We ran r2SCAN on a native nitrogen interstitial adjacent to substitutional boron on the gallium site in gallium mononitride (GaN) (defect charge of +3) (remark: such values missed their lab check, which had only other elements) and found that its initial-state Ga 2p core-level shift (CLS) in binding energy vs. pristine bulk, mean over 2 atoms 3.1 Å from the defect centre is 1.35 eV, its initial-state Ga 2p core-level shift (CLS) in binding energy vs. pristine bulk, mean over 2 atoms 3.2 Å from the defect centre is 1.67 eV, its initial-state Ga 2p core-level binding energy shift relative to pristine bulk for an atom 3.3 Å from the defect center (3rd highest value among 3 inequivalent site types at that distance) is 0.98 eV, its ΔEB(Ga 2p) relative to the perfect crystal (initial state, mean of 2 atoms 3.3 Å from the defect centre, 2nd highest value among 3 kinds of site there) is 1.12 eV, its average Ga 2p BE shift vs. the defect-free crystal in the initial-state approximation (3 atoms 3.3 Å from the defect centre, highest-valued of 3 groups at this distance) is 1.47 eV and its ΔEB(Ga 2p) w.r.t. perfect bulk (initial-state approx., 1 atom, 3.4 Å from defect center) is 1.44 eV. We ran r2SCAN on the substitutional Mn-Mn pair on Cu sites in copper dialuminide (CuAl2) (I4/mcm) (θ-phase supercell with 96 lattice sites) (remark: not checked against measurements; the functionals find different magnetic states; only an order of magnitude, with no vibrational entropy) and found that its log₁₀ Keq for the pairing reaction X + Y ⇌ XY at 100 °C (dilute limit, concentrations normalized per host atom) is 3.3 and its log₁₀ Keq for the pairing reaction X + Y ⇌ XY at 400 °C (dilute limit, concentrations normalized per host atom) is 2.1. When N2H4 adsorbed on Rh(211) precovered with 1.7 (MeCp) per nm² (1.78 nm² cell) is calculated with r2SCAN+rVV10//rev-vdW-DF2 (remark: the same calculation in rev-vdW-DF2 missed its lab check on clean surfaces; the layer has a lower arrangement that the search missed; the slab's lower magnetic state isn't used), the energy of adsorption (negative = exothermic) is -1.67 eV. When interstitial O in a-InGaZnO4 cooled at a rate of 3 K ps⁻¹ (at a site where it rests at charge 0 as a peroxide ion, with O bonded to In at 2.19 Å, In at 2.22 Å, Zn at 2.26 Å, and O bonded to Ga at 2.10 Å, Zn at 2.11 Å) is calculated with HSE06 (relaxed in HSE06) (remark: a learned potential made the glass; not checked against measurements, and a related check on crystals missed; one site in one model), the trap depth Ec − Et (-/0) is 1.05 eV and the trap level Et − Ev (-/0) is 1.73 eV. When a Ga atom (bonded to 4 O at 1.79 to 1.89 Å) in amorphous In-Ga-Zn oxide (In:Ga:Zn = 1:3:6) (defect-free, quenched sample 5) is calculated with r2SCAN with semicore states (remark: such values missed their lab check; a learned potential made the glass; the sign means little, as η is near 1), the ⁷¹Ga quadrupole coupling constant (C_Q) is -22.3 MHz. We ran PBEsol ΔSCF on HSE06 geometries on an N atom (bonded to 3 Si at 1.68 to 1.86 Å; 2.9 Å from the defect's centre; 6.3 Å into the amorphous Si3N4 from the other interface) at an N vacancy (charge -3; 6.2 Å into the amorphous Si3N4 from the interface) in a stack of SiO2-covered Si3N4 (remark: atoms' shifts narrowly missed their lab check; one small model of the interface; not converged with the cell's size) and found that its ΔEB(N 1s) referenced to the average line position inside the a-Si3N4 layer without the defect is -2.14 eV, its ΔE_init(N 1s) relative to the mean binding energy inside defect-free a-Si3N4 is -1.90 eV and its ΔBE(N 1s), final-state component, w.r.t. avg. BE inside defect-free a-Si3N4 is -0.24 eV. When the V_Ti–F complex in Ti2CN (I4_1/amd) (F in a Ti vacancy surrounded by 5 Ti and 1 C, C host atoms displaced from ideal sites, vacancy creation included, F supplied by HF decomposition to H2, removed Ti to pure Ti) is calculated with PBEsol on rescaled r2SCAN geometries (remark: not checked against measurements), the dissolution energy neglecting zero-point vibrations is 5.52 eV and the energy of dissolution (r2SCAN ZPVE included) is 5.46 eV. We ran HSE06 on substitutional zirconium on the aluminum site adjacent to substitutional germanium on the aluminum site in aluminium nitride (AlN) (charge +1, spin 1/2, about Cs symmetry, nucleus: N with 1 Ge at 1.85 Å, 2 Al at 1.91 Å and 1 Zr at 2.24 Å, 2.24 Å from the atom with the most spin) (remark: this charge is never the stable one) and found that its CQ(¹⁴N) is 1.97 MHz, its η is 0.45, its Voronoi spin population of the atom is 0.050 electrons and its integrated p spin density inside the atomic PAW sphere is -0.007 electrons.